Calculated properties

RPBE//rev-vdW-DF2 gives the reaction Co(iPr-amd)2* → Co(iPr-amd)* + iPr-amd* on Co/Si-terminated CoSi(100) precovered with 20.5 Co per nm² (1.56 nm² cell, iPr-amd: N,N'-diisopropylacetamidinate) (remark: may include the slab's own magnetism; the clean surface was searched harder than the layer; only an estimate, as no saddle converged; may be bound too weakly, as this method favours another spin; the clean surface's value is doubtful) a change in apparent activation energy relative to the clean surface, both measured from the gas phase of 1.18 eV.
RPBE//rev-vdW-DF2 predicts that Rh(CH2CHCH2)(CO)2_ads → Rh(CH2CHCH2)(CO)_ads + CO_ads on the Rh(211) slab (areal density of preadsorbed CO = 7.5 nm⁻²) (1.07 nm² cell) (remark: it binds differently on the clean surface) has a change in apparent activation energy relative to the clean surface, both measured from the gas phase of 3.86 eV.
optB88-vdW//rev-vdW-DF2 gives the reaction N2H4* → NH2NH* + H* on Ru(0001) precovered with 1.9 (MeCp) per nm² (1.59 nm² cell) (remark: the same calculation in rev-vdW-DF2 missed its lab check on clean surfaces' barriers; the clean surface's cell may differ in width) a change in apparent activation energy relative to the clean surface, both measured from the gas phase of 0.37 eV.
rev-vdW-DF2 gives the dissociation of SiH3CH3* into SiH2CH3* and H* on the Si-terminated C54 TiSi2(111) surface precovered with 10.3 Cl atoms/nm² (1.36 nm² cell) (remark: this method missed its lab check on clean surfaces' barriers; the layer has a lower arrangement that the search missed; the barrier may be too high, as the path starts above the reactants' lowest state; the surface itself rearranges; counts from the reactant's rearranged layer; the top may be too high, as its layer is in a higher form than the reactant's; may include a further rebuilding of the surface; it binds differently on the clean surface; the clean surface's value is doubtful) a change in apparent activation energy relative to the clean surface, both measured from the gas phase of 1.65 eV.
RPBE//rev-vdW-DF2 gives the reaction Al(CH3)2Cl* → Al(CH3)2* + Cl* on Al/Rh-terminated RhAl(110) precovered with 7.9 CH3 per nm² (1.01 nm² cell) (remark: the saddle has no imaginary mode on a rigid slab; the layer rearranges into a higher form than its reference, and a lower one may exist; it binds differently on the clean surface) a change in apparent activation energy relative to the clean surface, both measured from the gas phase of 4.17 eV.
rev-vdW-DF2 predicts that the reaction Ru(C6H6)(chd)* → Ru(chd)* + C6H6* on Al-terminated RuAl(100) precovered with 1.2 chd per nm² (1.61 nm² cell, chd: 1,3-cyclohexadiene) (remark: this method missed its lab check on clean surfaces' barriers; DFT didn't follow the whole path; the clean surface's value is doubtful; it binds differently on the clean surface) has a change in apparent activation energy relative to the clean surface, both measured from the gas phase of -0.34 eV.
rev-vdW-DF2 gives SiH4(ads) → SiH3(ads) + H(ads) on RhSi(011) (MnP structure, b < a < c), Si termination, Si precoverage 12.6 nm⁻² (1.58 nm² cell) (remark: this method missed its lab check on clean surfaces' barriers; the search may have missed a lower arrangement of the layer; it binds differently on the clean surface) a change in apparent activation energy relative to the clean surface, both measured from the gas phase of 0.47 eV.
rev-vdW-DF2 gives the reaction SiH3Cl* → SiH2Cl* + H* on Si-terminated NbSi2(10-12) precovered with 6.5 Br per nm² (1.53 nm² cell) (remark: this method missed its lab check on clean surfaces' barriers; the surface itself rearranges; the layer rearranges into a higher form than its reference, and a lower one may exist; getting through the layer probably has a higher barrier; it binds differently on the clean surface) a change in apparent activation energy relative to the clean surface, both measured from the gas phase of 1.40 eV.